Calculated properties

[AM05] WZ aluminum arsenide, biaxial ε∥ = -3%, (10-10) plane: calculated electronic band gap = 1.4 eV; vs measured: unstrained AlAs (F-43m): band gap 2.16 eV (approximate)
[r2SCAN] ordered InSe0.125S0.125Te0.75 in Cmm2, external pressure of 3 GPa: maximum first-shell bond length around tellurium = 2.815 Å, change in cell volume = -10.09 %
[PW91] B2NAs in P-6m2: calculated electronic band gap = 0.0 eV
[PBEsol] ordered Ge1.5Si1.5N4 in Imm2, biaxial ε∥ = -0.75%, (001) plane: maximum first-shell bond length around germanium = 2.008 Å, lattice strain Δd/d0 of the (001) planes = 0.599 %
[PBE] delta1-molybdenum mononitride, under uniaxial strain of -2% in the [1-100] direction: average DOS within approximately ±0.2 eV of the Fermi level = 0.554 states/eV per atom, ⟨vF⟩ = 6.233 10⁵ m/s, strain energy Es = 6.988 meV/atom, uniaxial stress (+ tensile, − compressive) = -10.90 GPa
[PBE0@PBE] yttria in P2_1/m, biaxial ε∥ = +1.5%, (010) plane: calculated electronic band gap = 5.3 eV; vs measured: unstrained Y2O3 (Ia-3): band gap 5.6 eV (approximate)
[RPBE] Ca2LaRuO6 in R-3 (remark: not the ground state): net magnetization = 0.3 μB per atom
[MACE-MPA-0 (machine-learned potential)] palladium gold antimonide Pd3Au3Sb2 in R-3m: lowest zone-centre optic mode frequency (negative when imaginary) = 30.11 cm^-1
[PBEsol] AgAlS2 in P3m1: static relative permittivity = 20
[PBE] hafnium niobium carbide HfNbC2 in P4/mmm, under biaxial strain of +1.6% in the (100) plane, other dimensions fixed (remark: without LO-TO splitting): highest Γ-point phonon frequency = 574 cm^-1
[RPBE] BiSb3Se2Te4 in Cm: calculated lowest direct bandgap = 0.204 eV
[r2SCAN] intermetallic TaRu3 in Pm-3m: average DOS within approximately ±0.2 eV of the Fermi level = 1.057 states/eV per atom, ⟨vF⟩ = 5.067 10⁵ m/s, isotropic shear modulus μ (Hill approximation) = 136.6 GPa, Young's modulus (Voigt–Reuss–Hill average) = 355.9 GPa, C11 = 418.3 GPa, C12 = 241.9 GPa